Calculated properties

GeH2Cl + F⁻ channel of DEA to gaseous GeH2FCl; B2GP-PLYP-D3(BJ)//ωB97X-D3(BJ) (remark: not checked against measurements); thermochemical threshold energy at 0 K 2.03 eV
the gas-phase dissociative electron attachment e⁻ + SeCl(NCO) → SeCl⁻ + NCO; PBE0-D3(BJ)//ωB97X-D3(BJ) (remark: not checked against measurements); thermochemical threshold energy at 0 K 0.16 eV
gas-phase dissociative ionization e⁻ + Ir(allyl)(CO) → Ir(allyl)⁺ + CO + 2 e⁻; CCSD(T)//ωB97X-D3(BJ) (remark: not checked against measurements); thermochemical threshold energy at 0 K 9.57 eV
gas-phase dissociative electron attachment e⁻ + BMe2(NHMe) → BMe2 + NHMe⁻; ωB97M-V//ωB97X-D3(BJ) (remark: not checked against measurements); thermochemical threshold energy at 0 K 5.23 eV
O atom elimination from VO(NH2) upon gas-phase electron capture to leave the V(NH2)⁻ anion; B2GP-PLYP-D3(BJ)//ωB97X-D3(BJ) (remark: not checked against measurements); thermochemical threshold energy at 0 K 5.91 eV
the gas-phase ion-pair formation e⁻ + GeMe3Cl → GeMe3⁺ + Cl⁻ + e⁻; CCSD(T)//ωB97X-D3(BJ) (remark: not checked against measurements); thermochemical threshold energy at 0 K 7.31 eV
the gas-phase dissociative electron attachment e⁻ + PbH4 → PbH3 + H⁻; r2SCAN-D4//ωB97X-D3(BJ) (remark: not checked against measurements); thermochemical threshold energy at 0 K 2.05 eV
gas-phase dissociative electron attachment e⁻ + GeCl2(PMe3) → GeCl(PMe3)⁻ + Cl; PBE0-D3(BJ)//ωB97X-D3(BJ) (remark: not checked against measurements); thermochemical threshold energy at 0 K 3.50 eV
gas-phase dissociative electron attachment e⁻ + MeNH2 → NHMe⁻ + H, parent molecule: methylamine; PBE0-D3(BJ)//ωB97X-D3(BJ) (remark: not checked against measurements); thermochemical threshold energy at 0 K 3.78 eV
the gas-phase dissociative electron attachment e⁻ + ReBr4 → ReBr3 + Br⁻; CCSD(T)//ωB97X-D3(BJ) (remark: not checked against measurements); thermochemical threshold energy at 0 K -0.67 eV
gas-phase ion-pair formation e⁻ + Ru(Me-amd)(CO) → Ru(Me-amd)⁻ + CO⁺ + e⁻, Me-amd: N,N'-dimethylacetamidinato; ωB97M-V//ωB97X-D3(BJ) (remark: not checked against measurements); thermochemical threshold energy at 0 K 16.11 eV
HfHCl + H⁻ channel of DEA to gaseous HfH2Cl; r2SCAN-D4//ωB97X-D3(BJ) (remark: not checked against measurements); thermochemical threshold energy at 0 K 2.53 eV